{"compound": "trigonal GeSiO4", "space_group": "P3_121, No. 152", "system": "N(O) center, Wyckoff position 6c at (0.13, 0.72, 0.79)", "method": "r2SCAN with HSE06 band edges", "zero phonon line (hole capture at charge -1) [eV]": 3.57, "relaxation energy (hole capture at charge -1) [eV]": 1.20, "mean phonon energy (hole capture at charge -1) [meV]": 84, "lower bound on the Huang Rhys factor (hole capture at charge -1)": 14.3, "classical barrier to nonradiative capture (hole capture at charge -1) [eV]": 1.17, "emission peak if radiative (hole capture at charge -1) [eV]": 2.37}
{"compound": "tetragonal BeCN2", "space_group": "I-42d, No. 122", "system": "V(Be) center", "method": "r2SCAN with HSE06 band edges", "zero phonon line (electron capture at charge -1) [eV]": 3.41, "relaxation energy (electron capture at charge -1) [eV]": 0.71, "mean phonon energy (electron capture at charge -1) [meV]": 97, "lower bound on the Huang Rhys factor (electron capture at charge -1)": 7.3, "classical barrier to nonradiative capture (electron capture at charge -1) [eV]": 2.59, "emission peak if radiative (electron capture at charge -1) [eV]": 2.70}
{"compound": "CuZn3InS5", "space_group": "P1", "system": "N on S's site, site 1a at 0.37 0.41 0.8", "method": "r2SCAN with HSE06 band edges", "remark": "further charges may be stable", "zero phonon line (electron capture at charge 0) [eV]": 1.85, "relaxation energy (electron capture at charge 0) [eV]": 0.15, "emission peak if radiative (electron capture at charge 0) [eV]": 1.70, "emission width at 300 K (electron capture at charge 0) [eV]": 0.21}
{"compound": "orthorhombic CaGeO3 perovskite", "system": "V(Ge) center", "method": "r2SCAN with HSE06 band edges", "zero phonon line (electron capture at charge -3) [eV]": 1.83, "relaxation energy (electron capture at charge -3) [eV]": 1.23, "mean phonon energy (electron capture at charge -3) [meV]": 59, "lower bound on the Huang Rhys factor (electron capture at charge -3)": 20.9, "classical barrier to nonradiative capture (electron capture at charge -3) [eV]": 0.07}